compound & system & functional & remark & result \\
\hline
aqueous-phase reaction in which H$_2$O$_2$ oxidizes the Ge-H bond of a Ge(SiH$_3$)$_2$(OH)-H cluster used to model SiGe & oxidation by a one-step mechanism, 1 mol dm⁻³ etchant, 3 explicit water molecules added & ωB97M-V/SMD//B3LYP-D4 & this method missed its lab check; probably too high, as this functional overestimates saddles with a long O-O bond & electronic energy of the transition state relative to the separated reactants (Ge-O forms, H-O forms, Ge-H breaks, O-O breaks and 3 H transfers) 107.7 kJ/mol \\
the aqueous oxidation of the Ge-H bond of GeH(GeH3)2-H (a cluster model of germanium) by H2O2 with NH3 & 3 further explicit waters, etchant at 1 mol/L, its parts already together, one-step oxidation & ωB97M-V/SMD//B3LYP-D4 & this method missed its lab check; probably too high, as this functional overestimates saddles with a long O-O bond & electronic energy of the transition state relative to the separated reactants (Ge-O forms, H-O forms, Ge-H breaks, O-O breaks and H transfer) 101.5 kJ/mol \\
oxidation in water of the germanium–hydrogen bond of GeH$_2$(GeH$_3$)-H, a cluster representing germanium, by H$_2$O$_2$ & oxidation by a one-step mechanism, 1 mol dm⁻³ etchant, 3 explicit water molecules added & ωB97M-V/SMD//B3LYP-D4 & this method missed its lab check; probably too high, as this functional overestimates saddles with a long O-O bond & electronic energy of the transition state relative to the separated reactants (Ge-O forms, H-O forms, Ge-H breaks, O-O breaks and 4 H transfers) 126.5 kJ/mol \\
aqueous oxidation of the Ge-Ge bond of GeH2(GeH3)-GeH3 (a cluster model of germanium) by peracetic acid with HF & one-step oxidation mechanism, with 3 additional explicit waters, etchant as a preformed complex at 1 M & ωB97M-V/SMD//B3LYP-D4 & this method missed its lab check; probably too high, as this functional overestimates saddles with a long O-O bond & electronic energy of the transition state relative to the separated reactants (2 Ge-O bonds form, Ge-Ge breaks, O-O breaks and H transfer) 109.0 kJ/mol \\
cleavage of the germanium–hydrogen bond by aqueous F⁻ in germanium modeled as a GeH(GeH$_3$)$_2$–H cluster & no further explicit waters, etchant at 1 mol/L, direct path with no adduct & ωB97M-V/SMD//B3LYP-D4 & this method missed its lab check; no saddle was found, so a constrained structure stands in for it; with so few waters the separated reactants lie too high, so the etchant seems too reactive & electronic energy of the transition state relative to the separated reactants (Ge-F forms and Ge-H breaks) 99.5 kJ/mol \\
wet-chemical oxidation of SiGe by aqueous peracetic acid as modeled at the Si-H bond of the SiH(GeH$_3$)$_2$-H cluster & oxidation by a one-step mechanism, 1 mol dm⁻³ etchant, 3 explicit water molecules added & ωB97M-V/SMD//B3LYP-D4 & this method missed its lab check; probably too high, as this functional overestimates saddles with a long O-O bond & electronic energy of the transition state relative to the separated reactants (Si-O forms, H-O forms, Si-H breaks, O-O breaks and 2 H transfers) 98.3 kJ/mol \\
oxidation in water of the germanium–hydrogen bond of GeH(GeH$_3$)$_2$-H, a cluster representing germanium, by H$_2$SO$_5$ & one-step oxidation mechanism, with 3 additional explicit waters, etchant as a preformed complex at 1 M & ωB97M-V/SMD//B3LYP-D4 & this method missed its lab check; probably too high, as this functional overestimates saddles with a long O-O bond & electronic energy of the transition state relative to the separated reactants (Ge-O forms, H-O forms, Ge-H breaks and O-O breaks) 78.1 kJ/mol \\
Si-Cl bond cleavage in SiH$_2$(SiH$_3$)-Cl (cluster model of halogen-etched Si) by aqueous OH⁻ & explicit solvation by 3 extra waters, 1 molar etchant, direct channel, not via an adduct & ωB97M-V/SMD//B3LYP-D4 & this method missed its lab check; no saddle was found, so a constrained structure stands in for it & electronic energy of the transition state relative to the separated reactants (Si-O forms, Si-Cl breaks and H transfer) -21.8 kJ/mol \\
aqueous oxidation of the Si-H bond of Si-H at a corner of a ten-atom cage cut from silicon and capped with H, as on a (111) face (a cluster model of silicon) by peracetic acid & oxidation by a one-step mechanism, 1 mol dm⁻³ etchant, 3 explicit water molecules added & ωB97M-V/SMD//B3LYP-D4 & this method missed its lab check; probably too high, as this functional overestimates saddles with a long O-O bond & electronic energy of the transition state relative to the separated reactants (Si-O forms, H-O forms, Si-H breaks, O-O breaks and 4 H transfers) 93.9 kJ/mol \\
aqueous oxidation of the Ge-Ge bond of GeH(SiH3)2-GeH3 (a cluster model of SiGe) by peracetic acid & oxidation by a one-step mechanism, 1 mol dm⁻³ etchant, 3 explicit water molecules added & ωB97M-V/SMD//B3LYP-D4 & this method missed its lab check; probably too high, as this functional overestimates saddles with a long O-O bond & electronic energy of the transition state relative to the separated reactants (2 Ge-O bonds form, Ge-Ge breaks and O-O breaks) 104.5 kJ/mol \\
aqueous-phase reaction in which H$_2$O$_2$ oxidizes the Si-H bond of a Si(SiH$_3$)(SnH$_3$)(OH)-H cluster used to model SiGeSn & oxidation by a one-step mechanism, 1 mol dm⁻³ etchant, 3 explicit water molecules added & ωB97M-V/SMD//B3LYP-D4 & this method missed its lab check; probably too high, as this functional overestimates saddles with a long O-O bond & electronic energy of the transition state relative to the separated reactants (Si-O forms, H-O forms, Si-H breaks, O-O breaks and 3 H transfers) 116.3 kJ/mol \\
oxidative reaction of the HO$_2$⁻ ion with the Ge–Ge linkage of GeH$_2$(GeH$_3$)–GeH$_3$ (a molecular model of germanium) in aqueous medium & oxidation by a one-step mechanism, 1 mol dm⁻³ etchant, 3 explicit water molecules added & ωB97M-V/SMD//B3LYP-D4 & this method missed its lab check; probably too high, as this functional overestimates saddles with a long O-O bond & electronic energy of the transition state relative to the separated reactants (2 Ge-O bonds form, Ge-Ge breaks, O-O breaks and H transfer) 67.8 kJ/mol \\
aqueous acid etch step on an oxidized Zr nitride surface (cluster Zr(OH)$_3$-NHZr(OH)$_3$, Zr-N bond hydrolyzed with H$_3$O⁺) & 1 M etchant, +3 explicit H2O, hydrolytic cleavage & ωB97M-V/SMD//B3LYP-D4 & this method missed its lab check; no saddle was found, so a constrained structure stands in for it; includes the metal's uptake of water; the metal may hold too few waters; forms with a further bridge, which can be much lower, were left out & electronic energy change from isolated reactants to the transition state for zirconium–nitrogen bond cleavage -176.0 kJ mol⁻¹ \\
the aqueous cleavage of the Ga-O bond of Ga(OH)2(H2O)-OSi(OH)3 (a cluster model of a silicate of Ga) by water & 3 further explicit waters, in pure water, hydrolysis & ωB97M-V/SMD//B3LYP-D4 & this method missed its lab check; no saddle was found, so a constrained structure stands in for it; includes the metal's uptake of water; the metal may hold too few waters; forms with a further bridge, which can be much lower, were left out & electronic energy change from isolated reactants to the transition state for gallium–oxygen bond cleavage -38.4 kJ mol⁻¹ \\
aqueous reaction of the OH⁻ ion with Sn(OH)$_3$–OSi(OH)$_3$ (a molecular model of tin silicate) to cleave the Sn–O linkage & 1 M etchant, +3 explicit H2O, hydrolytic cleavage & ωB97M-V/SMD//B3LYP-D4 & this method missed its lab check; no saddle was found, so a constrained structure stands in for it; includes the metal's uptake of water; the metal may hold too few waters; forms with a further bridge, which can be much lower, were left out & electronic energy change from isolated reactants to the transition state for tin–oxygen bond cleavage -156.0 kJ mol⁻¹ \\
acid-assisted hydrolytic rupture of the Si–F bond in Si(SiH$_3$)$_3$–F (a cluster mimicking halogen-etched silicon) by the H$_3$O⁺ ion in aqueous media & 1 further explicit water, etchant at 1 mol/L, direct path with no adduct & ωB97M-V/SMD//B3LYP-D4 & this method missed its lab check; no saddle was found, so a constrained structure stands in for it; with so few waters the separated reactants lie too high, so the etchant seems too reactive & electronic energy of the transition state relative to the separated reactants (Si-O forms, Si-F breaks and H transfer) 50.2 kJ/mol \\
cleavage of the Ge–Te bond by H$_3$PO$_4$ in water for the GeH$_2$(OH)-TeGeH$_3$ cluster model of GeTe & explicit solvation by 3 extra waters, 1 molar etchant, direct channel, not via an adduct & ωB97M-V/SMD//B3LYP-D4 & this method missed its lab check; the vibrations don't confirm a saddle & electronic energy of the transition state relative to the separated reactants (Ge-O forms and Ge-Te breaks) -0.3 kJ/mol \\